When the reaction O-SiH3* + N2O → O-SiH2(OH)* + N2 (oxidant's insertion; following O-H* + SiH3(NiPr2) → O-SiH3* + HNiPr2; the grafted Si is bonded to one O of the surface) on SiO2(101) surface (α-cristobalite) bearing 4.9 OH/nm² as single silanols (lateral cell area of 1.63 nm²) is calculated with transition-state theory on rev-vdW-DF2//r2SCAN+rVV10 (remark: not checked against measurements), the log rate (base 10, s⁻¹ per free site) with the gas at 1 Torr as the initial state, at 100 °C is -18.4, the log rate (base 10, s⁻¹ per free site) with the gas at 1 Torr as the initial state, at 200 °C is -13.8, the log rate (base 10, s⁻¹ per free site) with the gas at 1 Torr as the initial state, at 300 °C is -10.8, the log rate (base 10, s⁻¹ per free site) with the gas at 1 Torr as the initial state, at 400 °C is -8.6, the lg(k/s⁻¹), adsorbed state → TS, at 100 °C is -11.9 and the lg(k/s⁻¹), adsorbed state → TS, at 200 °C is -6.7. When H_i defect in amorphous In-Ga-Zn oxide, cation ratio In:Ga:Zn = 1:4:1 (174-atom model no. 1) is calculated with HSE06 (relaxed in HSE06) + transition-state theory with r2SCAN prefactors (remark: a learned potential made the glass; the activation energy is too high, to judge by measurements), the effective activation energy of defect diffusion, charge state +1, 100 to 400 °C is 1.16 eV and the log10 of the Arrhenius prefactor of the diffusivity in cm²/s for charge +1 between 100 and 400 °C is -1.8. We ran B2GP-PLYP-D3(BJ)//ωB97X-D3(BJ) on the SiCl2⁻ + AsH3⁺ ion-pair channel of gas-phase SiCl2(AsH3) under electron impact (remark: not checked against measurements) and found that its thermochemical threshold at 0 K is 8.74 eV. When the reaction Zr(CH3)2* + F* + CH4(g) → Zr(CH3)3* + HF(g) at a top Zr atom (originally bonded to 6 F) on glassy ZrF4 (A = 1.39 nm² per surface cell) is calculated with rev-vdW-DF2//r2SCAN+rVV10 (remark: not checked against measurements; one site of one small amorphous model), the ΔE_rxn for the ligand-uptake step is 2.92 eV. We ran RPBE on r2SCAN geometries on one impact of a neutral 25 eV Ar atom on bare Ru(0001) slab (incident along the normal, aimed at a point 0.1 Å from the middle of the widest gap between the top atoms, on a line that passes 1.46 Å from Ru at the top and 1.58 Å from Ru at the top, slab at 0 K, at the moment of the greatest force on the projectile) (remark: not checked against measurements; one trajectory, not a mean) and found that its potential energy V (zero for the slab at rest with the projectile far away) is 15.90 eV. We ran r2SCAN+rVV10 on substitutional Ge on the B site (Ge_B) in freestanding monolayer h-BN (remark: depends on the cell's size; a lower bound, as the guest's own compounds aren't counted; not checked against measurements) and found that its E^f(q = 0) at the B-rich limit, Ge chemical potential set by bulk Ge in the diamond structure is 4.77 eV and its E^f(q = 0) at the N-rich limit, Ge chemical potential set by bulk Ge in the diamond structure is 2.08 eV. We ran ωB97M-V/SMD//B3LYP-D4 on the second intermediate in the aqueous cleavage of the Si-N bond of Si(NH2)3-NH2 (a cluster model of silicon nitride) by acid hydrolysis with H3O⁺ (3 further explicit waters, etchant at 1 mol/L, associative path; at this point: adduct) and found that its Si-N WBO (bond to leaving group) is 0.43, its central Si atomic charge (IAO) is 1.74 e, its partial charge on the leaving nitrogen from intrinsic atomic orbital analysis is -0.76 e and its Si–O Wiberg index for the newly created bond is 0.72. We ran r2SCAN on F_i in low-density a-InGaZnO4 (ρ = 5.24 g/cm³) (fluoride site at q = -1, bond lengths F–Zn 1.94 Å and F–Ga 2.02 Å, EF at the CBM, referenced to ½F2) (remark: a learned potential made the glass; not checked against measurements; one site in one model; includes a lasting rearrangement of the glass) and found that its energy required to form the defect in charge state -1 is -3.22 eV. We ran transition-state theory on optB88-vdW//r2SCAN+rVV10 (no better than guessing on published processes) on the initial uptake of RuO4 after the inhibitor butyl(dimethylamino)dimethylsilane (100 Pa; a layer with a one-molecule gap in each cell wherever it stays) on adsorbate-free TiN(100) paired with non-crystalline SiO2 bearing 4.1 OH per square nanometre (P_prec = 10 Pa) (remark: r2SCAN+rVV10 missed its lab check on sticking probabilities; first steps on ideal surfaces, not a film's selectivity; one patch of a glass that a learned potential made; the slab has a lower form; this approach missed its lab check on selectivity; uptake on SiO2 may be too high; uptake on TiN(100) may be too high) and found that its log10(rate on TiN(100) / rate on SiO2) at 150 °C is 9.8 and its log10(rate on TiN(100) / rate on SiO2) at 250 °C is 8.8. We ran harmonic transition-state theory on RPBE//rev-vdW-DF2 on *AlBr2Cl → *AlBr2 + *Cl on the Al/Sc-terminated Al3Sc(111) facet and found that its lg(k_fwd/s⁻¹) at 200 °C is 10.0, its lg(k_fwd/s⁻¹) at 300 °C is 10.4, its lg(k_fwd/s⁻¹) at 400 °C is 10.7, its log10(k_rev/s⁻¹) at 300 °C, per site at unit coverages is 9.3 and its log10 of the reactive sticking coefficient at 300 °C is 0.0. When the gas-phase reaction AlMe2 → AlMe + Me is calculated with a collision-limit estimate on PBE0-D3(BJ) (remark: not checked against measurements), the log₁₀ of the upper-bound high-pressure-limit rate coefficient in s⁻¹ at 200 °C is -5.1, the log₁₀ of the upper-bound high-pressure-limit rate coefficient in s⁻¹ at 300 °C is -1.2 and the log₁₀ of the upper-bound high-pressure-limit rate coefficient in s⁻¹ at 400 °C is 1.4. We ran PBEsol on r2SCAN+rVV10 geometries on a vacuum-separated Hf0.5Zr0.5O2 (001) slab containing 6 cation planes and constructed from the non-centrosymmetric orthorhombic structure (space group Pca2_1) (polar axis c, Hf and Zr in alternate planes, 1×2 cell, with 2 × (OH⁻ added on the positive face and H⁺ added on the negative face), doped with 1 Ge for Hf per 53 Å² cell, dopants in the outermost cation layer at the polarization's positive face) (remark: not checked against measurements) and found that its E_sol (from rutile GeO2, releasing m-HfO2) is -0.416 eV per Ge.